First-principles data

[transition-state theory on PBE0-D3(BJ)] gas-phase reaction P(vinyl)3 → PH(vinyl)2 + C2H2 (remark: not checked against measurements): log10 of the first-order rate coefficient at the high-pressure limit, in s⁻¹, at 200 °C = -18.0, log10 of the first-order rate coefficient at the high-pressure limit, in s⁻¹, at 300 °C = -12.5, log10 of the first-order rate coefficient at the high-pressure limit, in s⁻¹, at 400 °C = -8.7
[r2SCAN+rVV10 on rescaled r2SCAN geometries] Ir in Fm-3m, cubic, one hydrogen atom captured by a single vacancy, vacancies in equilibrium, under 1 bar of H2, if no compound forms (remark: not checked against measurements): log₁₀ solubility of H (H/host atomic ratio) at 100 °C = -27.1, log₁₀ solubility of H (H/host atomic ratio) at 400 °C = -16.2, log₁₀ solubility of H (H/host atomic ratio) at 800 °C = -11.0
[r2SCAN] Ga1 N1 in P63mc, hexagonal, O replacing N at the I_2 fault, (0001) plane,, charge +1: Bader charge on O at the site closest to the fault plane = -1.34 e, d_NN(O), site closest to fault plane = 2.028 Å, QTAIM charge of O at a site remote from the fault = -1.35 e, d_NN(O) far from the fault = 2.029 Å
[PBE0-D3(BJ)//ωB97X-D3(BJ)] gas-phase dissociation SiCl(OMe) → SiCl + OCH3 (remark: not checked against measurements): bond dissociation energy (BDE) at 0 K = 4.56 eV
[ωB97M-V//ωB97X-D3(BJ)] gaseous BMeBr, name: bromo(methyl)boron: cation relaxation energy (E_relaxed − E_neutral geometry) = -1.36 eV, ΔE for anion relaxation from the neutral equilibrium structure = -0.48 eV
[r2SCAN] amorphous HfO2 film between (110)-oriented tungsten electrodes, W atom (bonded to 10 W at 2.61 to 3.24 Å and 2 Hf at 3.18 to 3.32 Å; in the electrode's outer plane) in a stack (remark: one small model of the interface; the stack has a lower, rebuilt form): Bader partial charge q of tungsten (ground state) = -0.26 e
[rev-vdW-DF2//r2SCAN+rVV10] clean Ta(110) surface, aniline adsorbed, 1.23 nm² cell (remark: this method missed its lab check on desorption): non-dissociative adsorption energy (negative if bound) = -3.15 eV
[PBE0-D3(BJ)/SMD//B3LYP-D4 with 12 explicit outer waters] aqueous equilibrium [Cu(CN)3]²⁻ + CN⁻ ⇌ [Cu(CN)4]³⁻, ligand, in any protonation state: cyanide (remark: the same calculation in ωB97M-V/SMD missed its lab check; the method's mean absolute error on like measurements is 2.2 log units): log stability constant (log₁₀ K) at 25 °C = 0.3
[r2SCAN] Hf1 Si1 in Pnma, orthorhombic, hop of a host Si atom into an adjacent Si vacancy, 3.77 Å jump with fractional vector 0, 1, 0 (remark: not checked against measurements): migration barrier = 4.97 eV
[HSE06] rutile SnO2, missing O atom next to an Al atom occupying a Sn lattice site, charge +2, spin 1/2, about Cs symmetry, nucleus: O with 1 Al at 1.91 Å and 2 Sn at 2.12 to 2.13 Å, 2.63 Å from the atom with the most spin, mean of 2 alike: p-projected spin magnetization within the atom's PAW sphere = 0.046 electrons
[transition-state theory on rev-vdW-DF2//r2SCAN+rVV10] a-Al2O3 (7.2 OH/nm²), reaction O-H* + MoCl5 → O-MoCl4* + HCl at a full inhibitor layer of isopropanol (bound by iPrOH + OH* → C3H7O* + H2O; 3.6 per nm²), less one molecule per cell,, 1.11 nm² cell, gas at 10 Pa (remark: not checked against measurements; one patch of a glass that a learned potential made; the slab has a lower form; with estimated vibrations): log10 of net reaction events per site per second at 250 °C, disregarding competing reactions = -2.3, log10 of net reaction events per site per second at 400 °C, disregarding competing reactions = -2.3, log10 of net reaction events per site per second at 550 °C, disregarding competing reactions = -2.3
[transition-state theory on HSE06-D3(BJ)//r2SCAN+rVV10] non-crystalline Si3N4 with 4.3 surface NH2 and 4.3 surface NH per square nanometer, reaction [C2H3O2]* + Hf(NO3)4 → NO3* + [C2H3O2]Hf(NO3)3 at a full inhibitor layer of acetic acid (bound by AcOH + NH2* → C2H3O2* + NH3; 4.3 per nm²), less one molecule per cell,, 1.16 nm² cell, gas at 10 Pa (remark: not checked against measurements; from a constrained structure, not a true saddle; its edge-sharing tetrahedra may be unusually reactive; one patch of a glass that a learned potential made; the slab has a lower form; with estimated vibrations): log10 of net reaction events per site per second at 150 °C, disregarding competing reactions = -17.3, log10 of net reaction events per site per second at 250 °C, disregarding competing reactions = -14.7, log10 of net reaction events per site per second at 350 °C, disregarding competing reactions = -12.9